Within HSE06, CsKGe₂H₆ (Pm) (using the RbKGe₂H₆ cell parameters) is found to have an elastic Debye temperature of 193.2 K. Pb₄Mg₂Se₅Te (P3̄m1) was studied in r²SCAN, where its elastic Debye temperature equals 222.5 K. HfGe2 (Cmcm) was studied in PBEsol, where its elastic Debye temperature equals 341.3 K. GaSe₂ (P1) was studied in r²SCAN, where its elastic Debye temperature equals 201.8 K. Within PBEsol, Li₃VO₄ (C2/m) is found to have an elastic Debye temperature of 769.9 K. Within PBEsol, NbCo₂Cu (I4/mmm) is found to have an elastic Debye temperature of 415.7 K. BiNiO₃ (Imma) was studied in SevenNet-l3i5 (machine-learned potential) (remark: doubtful: it relaxed to a cell whose proportions differ from the given one's by over 8%), where its elastic Debye temperature equals 236.7 K. Within PET-MAD-S 1.6 (machine-learned potential), BAl₃P₂As₂ (Cmm2) is found to have an elastic Debye temperature of 517.8 K. LiCdBN₂ (I4̄m2) was studied in PBEsol, where its elastic Debye temperature equals 317.7 K. Within PBEsol, Ag8Sn3 (C2/m) is found to have an elastic Debye temperature of 188.2 K. Within PET-OMAD-S (machine-learned potential), In₄GaN₂As₃ (Cm) is found to have an elastic Debye temperature of 264.2 K. Within PBEsol, fcc Co is found to have an elastic Debye temperature of 544.3 K. As measured, Co (Fm-3m) has a Debye temperature of 410 K (cubic).